Br7Fe2Tl2 (space group #8) / r²SCAN+U+rVV10 / total ms (with SOC) 0.99 μB per formula unit
ClI2Na3 (space group #71) / r²SCAN+rVV10 / minimum Na–Cl interatomic distance 2.86 Å / minimum Na–I interatomic distance 3.09 Å
RbNa2Ag3As2 (space group R-3m) / HSE06 / computed E_gap 1.0 eV
BrNdS (space group #14) / r²SCAN+rVV10 / hole effective mass along the c axis 0.39 m_0 / hole eff. mass (b direction) 5.1 m_0 / effective hole mass mh along the reciprocal axis a* 41 m_0